First-principles data

formula & space group & method & ρ × λ (worst axis) [×10⁻¹⁶ Ω m²] \\
\hline
InTi4Sb & C2/m & r2SCAN & 29.4 \\
GaZrFe2 & Pmma & r2SCAN & 57.7 \\